DFT results

monoclinic HfO2, N_O–H_i center, O site type: 3 × Hf at mean 2.08 Å, spin polarization 0 μB at q = +2 and 1 μB at q = +1 by HSE06 hybrid DFT (remark: a lower electronic state was found; one charge is never the lowest (negative U); such energies were too low in their lab check) => vertical optical emission energy, conduction band to defect, charge +2 before capture 0.18 eV
β-Si3N4, C_i, M_tot = 0 μ_B at q = +2, M_tot = 1 μ_B at q = +1 by HISS (remark: such values missed their lab check) => vertical optical emission energy, conduction band to defect, charge +2 before capture 3.63 eV, vertical electron photoionization energy of the defect in charge state +1 6.44 eV, vertical photoluminescence energy for hole capture at charge +1 0.19 eV, vertical photoionization energy for hole emission from charge state +2 3.00 eV
Si, Ag_Si, M_tot = 2 μ_B at q = +1, M_tot = 1 μ_B at q = 0 by DD-r²SCAN (remark: the spin is unsure; such values missed their lab check) => vertical optical emission energy, conduction band to defect, charge +1 before capture 0.81 eV, vertical electron photoionization energy of the defect in charge state 0 0.96 eV, vertical photoluminescence energy for hole capture at charge 0 0.19 eV, vertical photoionization energy for hole emission from charge state +1 0.34 eV
GaN, Pt_i, M_tot = 0 μ_B at q = +2, M_tot = 1 μ_B at q = +1 by DD-r²SCAN (remark: a lower electronic state was found; such values missed their lab check) => vertical optical emission energy, conduction band to defect, charge +2 before capture 2.11 eV, vertical photoionization energy for hole emission from charge state +2 1.58 eV